First-principles data

According to r²SCAN+rVV10, Hg2AuInS4 (I-42m) has an ε″ (interband, 3 eV) of 4.7 and an ε″ (interband, 5 eV) of 5.7.

According to r2SCAN, Fe₂Co₃ (I4/mmm, no. 139) has an ε″ (interband, 0.5 eV) of 24, an ε″ (interband, 0.75 eV) of 16, an ε″ (interband, 1 eV) of 24, an ε″ (interband, 1.25 eV) of 21, an ε″ (interband, 1.5 eV) of 15 and an ε″ (interband, 2 eV) of 15.

According to r2SCAN, Zr₂CuSb₃ (P4̄m2, no. 115) has an ε″ (interband, 0.5 eV) of 26, an ε″ (interband, 0.75 eV) of 29, an ε″ (interband, 1 eV) of 28, an ε″ (interband, 1.25 eV) of 22, an ε″ (interband, 1.5 eV) of 22 and an ε″ (interband, 2 eV) of 14.

According to r2SCAN, Ca₆IrPt (P3̄1c, no. 163) has an ε″ (interband, 3 eV) of 4.4 and an ε″ (interband, 5 eV) of 3.0.

At the r2SCAN level, LaPd3Ga (Imma) shows an ε″ (interband, 3 eV) of 12 and an ε″ (interband, 5 eV) of 5.7.

According to r2SCAN, Cu₈Zn (I4/mmm, no. 139) has an ε″ (interband, 0.5 eV) of 24, an ε″ (interband, 0.75 eV) of 8.3, an ε″ (interband, 1 eV) of 4.1, an ε″ (interband, 1.25 eV) of 2.2, an ε″ (interband, 1.5 eV) of 1.5 and an ε″ (interband, 2 eV) of 4.5.

According to r2SCAN, VFe2Zn (Fm-3m) has an ε″ (interband, 0.5 eV) of 39, an ε″ (interband, 0.75 eV) of 34, an ε″ (interband, 1 eV) of 33, an ε″ (interband, 1.25 eV) of 32, an ε″ (interband, 1.5 eV) of 25 and an ε″ (interband, 2 eV) of 24.

According to r2SCAN, Na4PdPtH4 (P4/mmm) has an ε″ (interband, 0.5 eV) of 7.1, an ε″ (interband, 0.75 eV) of 15, an ε″ (interband, 1 eV) of 15, an ε″ (interband, 1.25 eV) of 12, an ε″ (interband, 1.5 eV) of 10 and an ε″ (interband, 2 eV) of 7.6.

At the r²SCAN+rVV10 level, TbPo (Fm3̄m, no. 225) shows an ε″ (interband, 3 eV) of 4.9 and an ε″ (interband, 5 eV) of 12.

According to r2SCAN, Sc₅Mg₂Pd₂Ag (P4/mbm, no. 127) has an ε″ (interband, 3 eV) of 7.5 and an ε″ (interband, 5 eV) of 9.5.

According to r2SCAN, Th5Ge4As (I4/m) has an ε″ (interband, 3 eV) of 14 and an ε″ (interband, 5 eV) of 8.2.

According to r2SCAN, trinickel phosphide (Ni₃P) (Pnma, no. 62) has an ε″ (interband, 3 eV) of 11 and an ε″ (interband, 5 eV) of 6.4.

At the r2SCAN level, PdAuZnAl (F-43m) shows an ε″ (interband, 3 eV) of 11 and an ε″ (interband, 5 eV) of 5.2.

According to r2SCAN, Mg₄Rh₃Cu (I4/mmm, no. 139) has an ε″ (interband, 3 eV) of 8.6 and an ε″ (interband, 5 eV) of 5.0.

At the r2SCAN level, Sr5SnSi2 (I4/mcm) shows an ε″ (interband, 3 eV) of 11 and an ε″ (interband, 5 eV) of 5.3.

At the r2SCAN level, Zr₃TiAs₂P₂ (P3m1, no. 156) shows an ε″ (interband, 3 eV) of 13 and an ε″ (interband, 5 eV) of 9.0.

According to r2SCAN, Ga₃Bi (Pm3̄m, no. 221) has an ε″ (interband, 0.5 eV) of 132, an ε″ (interband, 0.75 eV) of 104, an ε″ (interband, 1 eV) of 72, an ε″ (interband, 1.25 eV) of 51, an ε″ (interband, 1.5 eV) of 32 and an ε″ (interband, 2 eV) of 14.

At the r2SCAN level, CrSn₂ (Fddd, no. 70) shows an ε″ (interband, 3 eV) of 20 and an ε″ (interband, 5 eV) of 8.1.

According to r2SCAN, YIrSb (Pnma, no. 62) has an ε″ (interband, 0.5 eV) of 38, an ε″ (interband, 0.75 eV) of 22, an ε″ (interband, 1 eV) of 20, an ε″ (interband, 1.25 eV) of 16, an ε″ (interband, 1.5 eV) of 14 and an ε″ (interband, 2 eV) of 12.

According to r2SCAN, Sr2NiIrIn4 (Amm2) has an ε″ (interband, 3 eV) of 12 and an ε″ (interband, 5 eV) of 5.5.

According to r2SCAN, Zr₂RhCu (Amm2, no. 38) has an ε″ (interband, 0.5 eV) of 94, an ε″ (interband, 0.75 eV) of 66, an ε″ (interband, 1 eV) of 44, an ε″ (interband, 1.25 eV) of 35, an ε″ (interband, 1.5 eV) of 26 and an ε″ (interband, 2 eV) of 17.

According to r2SCAN, Y₂InAl₂ (Cmmm, no. 65) has an ε″ (interband, 3 eV) of 18 and an ε″ (interband, 5 eV) of 7.1.

According to r2SCAN, SrLa3Pt8 (R3m) has an ε″ (interband, 0.5 eV) of 48, an ε″ (interband, 0.75 eV) of 45, an ε″ (interband, 1 eV) of 49, an ε″ (interband, 1.25 eV) of 26, an ε″ (interband, 1.5 eV) of 27 and an ε″ (interband, 2 eV) of 21.

According to r²SCAN+rVV10, LaBi2 (Cmmm) has an ε″ (interband, 3 eV) of 15 and an ε″ (interband, 5 eV) of 7.6.